First-principles data

r2SCAN+rVV10 predicts that an In atom (in C5H8InO3; bonded to 3 O, and to 2 O of the surface) of the adsorbed product of the step O-In(acac)2* + H2O → O-In(OH)(acac)* + Hacac (earlier: In(acac)3 binds at O-H and loses acac as Hacac) on amorphous InGaZnO4 with 6.9 OH per nm² (coverage 0.86 per nm²) (remark: one small patch, and a learned potential made the glass; the surface is metastable, as it has a lower form; the product may have lower forms) has a length of the shortest indium–oxygen bond of 2.02 Å, a length of the longest indium–oxygen bond of 2.17 Å, a minimum adsorbate–substrate bond length d(In–O) of 2.09 Å, a maximum In–O bond distance to the substrate of 2.16 Å and a Δz above the uppermost heavy atom of the adsorbate-free surface of 1.0 Å.
r2SCAN+rVV10 predicts that a surface In atom (bonded to 5 O, and to N of the adsorbate; 1.2 Å below the adsorbate-free surface's top heavy atom) beside the adsorbed product of the step OH* + aniline → NHPh* + H2O on hydroxylated bixbyite In2O3(111), with 3.4 bridging OH per nm² (coverage 0.56 per nm²) (remark: the product may have lower forms) has a length of the shortest indium–oxygen bond of 2.13 Å, a length of the longest indium–oxygen bond of 2.36 Å and a d(In–N_ads) of 2.19 Å.